Q: What does r²SCAN+rVV10 give for the (21-31) surface of KCu2Au3 (P6/mmm)?
A: The surface energy is 1.10 J/m2.